monoclinic HfO<sub>2</sub> [P2<sub>1</sub>/c], complex formed by a zirconium-for-hafnium substitution and a zirconium-for-hafnium substitution, charge -1, spin 1/2, about C1 symmetry, nucleus: O with 2 Hf at 2.00 to 2.10 Å and 1 Zr at 2.09 Å, 2.09 Å from the atom with the most spin; hybrid DFT (HSE06); ¹⁷O A-tensor eigenvalue of smallest magnitude: 1.73 MHz; ¹⁷O A-tensor eigenvalue of intermediate magnitude: 1.96 MHz; ¹⁷O principal hyperfine coupling constant (largest in magnitude): -8.90 MHz; A<sub>iso</sub>^core(¹⁷O): 2.12 MHz
sapphire (Al<sub>2</sub>O<sub>3</sub>), complex formed by the oxygen self-interstitial and a chlorine-for-oxygen substitution, charge 0, spin 1/2, about C1 symmetry, nucleus: O with 4 Al at 1.82 to 2.02 Å, 3.95 Å from the atom with the most spin; hybrid DFT (HSE06) (remark: this charge is never the stable one); ¹⁷O A-tensor eigenvalue of smallest magnitude: -20.7 MHz; ¹⁷O A-tensor eigenvalue of intermediate magnitude: -20.7 MHz; ¹⁷O principal hyperfine coupling constant (largest in magnitude): -39.6 MHz; A<sub>iso</sub>^core(¹⁷O): 4.62 MHz